At the DFT-LDA level, TiO₂:Y,Mo (rutile, 2 Y_Ti + 1 Mo_Ti in 16 f.u.) (configuration: lowest energy found, geometry: stress-free, space group: P1, axes: ideal rutile with a ≤ b, single domain, 0 K, fixed strain) (remark: the same calculation in r2SCAN+rVV10 missed its lab check; the rutile cell is partly reconstructed; the rutile cell can't hold a distortion that may lower it; the cell is polar, so this may be a frozen ferroelectric's response; undoped rutile TiO2 comes out much too soft) shows a lowest principal static permittivity of 93.2, a middle principal static permittivity of 132 and a highest principal static permittivity of 231.

According to DFT-LDA, a SrTiO₃-based perovskite alloy with 2 Bi on the Sr sublattice and 2 Sc on the Ti sublattice per 8 formula units (one SQS, stress-free, space group Cc, pseudocubic axes a ≤ b ≤ c, single domain at 0 K and fixed strain) (remark: the same calculation in r2SCAN+rVV10 missed its lab check; the cell is polar, so this may be a frozen ferroelectric's response; omits the quantum motion that keeps real SrTiO3 non-polar) has a lowest principal static permittivity of 35.2, a middle principal static permittivity of 51.7 and a highest principal static permittivity of 98.0.

At the r²SCAN+rVV10 with PBEsol's Born charges and ε∞ level, BaTiO₃ perovskite, 1 Ba replaced by K and 1 Ti replaced by Nb, 8 formula units (a single quasirandom cell relaxed at zero stress, Cm, a ≤ b ≤ c in the pseudocubic frame, one domain at 0 K, clamped strain) (remark: this method missed its lab check; the cell is polar, so this may be a frozen ferroelectric's response) shows a lowest principal static permittivity of 39.7, a middle principal static permittivity of 66.5 and a highest principal static permittivity of 75.4.

At the DFT (PBEsol) level, perovskite BaZrO3 with 1 Bi for Ba and 1 K for Ba in 8 formula units (lowest arrangement found, stress-free, space group Pm, pseudocubic axes a ≤ b ≤ c, single domain at 0 K and fixed strain) (remark: the same calculation in r2SCAN+rVV10 missed its lab check; the cell is polar, so this may be a frozen ferroelectric's response) shows a lowest principal static permittivity of 36.6, a middle principal static permittivity of 45.8 and a highest principal static permittivity of 51.3.

At the r²SCAN+rVV10 with PBEsol's Born charges and ε∞ level, Mg-doped rock-salt SrO (1 Mg replacing Sr in 16 formula units) (stress-free R3m reference state, axes apc ≤ bpc ≤ cpc, monodomain at 0 K, fixed-strain boundary conditions) (remark: this method missed its lab check) shows a lowest principal static permittivity of 16.1, a middle principal static permittivity of 16.1 and a highest principal static permittivity of 17.0.

At the DFT (PBEsol) level, a perovskite (SrZrO₃)_8 cell with N occupying 2 of the O positions and 1 more left vacant (most favorable arrangement found, cell and ions relaxed, space group P1, pseudo-cubic axes with a ≤ b ≤ c, monodomain fixed-strain response at 0 K) (remark: the same calculation in r2SCAN+rVV10 missed its lab check; the cell is polar, so this may be a frozen ferroelectric's response) shows a lowest principal static permittivity of 30.0, a middle principal static permittivity of 34.7 and a highest principal static permittivity of 46.8.

According to DFT-LDA, perovskite LaLuO3 ((111) film at -2% biaxial strain, space group P21/c, pseudocubic axes a ≤ b ≤ c, single domain at 0 K and fixed strain) (remark: not checked against measurements) has a lowest principal static permittivity of 24.0, a middle principal static permittivity of 26.8 and a highest principal static permittivity of 31.2.

At the r²SCAN+rVV10 with PBEsol's Born charges and ε∞ level, KNbO₃ perovskite ((111)-oriented film, +2% biaxial strain, Cm, apc ≤ bpc ≤ cpc, single-domain, 0 K, clamped) (remark: this method missed its lab check) shows a lowest principal static permittivity of 19.6, a middle principal static permittivity of 31.8 and a highest principal static permittivity of 35.6.

According to r²SCAN+rVV10 with PBEsol's Born charges and ε∞, TiO₂:Nd,Ta (rutile, 1 Nd_Ti + 1 Ta_Ti in 16 f.u.) (lowest-energy config. found, zero-stress cell, s.g. Cm, ideal-rutile axes a ≤ b, monodomain, const. strain, 0 K) (remark: this method missed its lab check; the rutile cell is partly reconstructed; the rutile cell can't hold a distortion that may lower it; the cell is polar, so this may be a frozen ferroelectric's response; undoped rutile TiO2 comes out much too soft) has a lowest principal static permittivity of 139, a middle principal static permittivity of 212 and a highest principal static permittivity of 277.

According to r²SCAN+rVV10 with PBEsol's Born charges and ε∞, TiO₂:Lu,Ta (rutile, 1 Lu_Ti + 1 Ta_Ti in 16 f.u.) (lowest-energy config. found, zero-stress cell, s.g. Cm, ideal-rutile axes a ≤ b, monodomain, const. strain, 0 K) (remark: this method missed its lab check; the rutile cell can't hold a distortion that may lower it; a very soft mode makes the permittivity uncertain along one axis; functionals disagree on how polar it is; the cell is polar, so this may be a frozen ferroelectric's response; undoped rutile TiO2 comes out much too soft) has a lowest principal static permittivity of 229, a middle principal static permittivity of 484 and a highest principal static permittivity of 510.

At the DFT (PBEsol) level, perovskite BaTiO₃ with 1 Al_Ti and 1 Nb_Ti substitutions in 8 formula units (lowest-energy ordering found, stress-free Cm structure, pseudocubic setting with a ≤ b ≤ c, clamped single-domain response at 0 K) (remark: the same calculation in r2SCAN+rVV10 missed its lab check; the cell is polar, so this may be a frozen ferroelectric's response) shows a lowest principal static permittivity of 44.8, a middle principal static permittivity of 80.9 and a highest principal static permittivity of 89.6.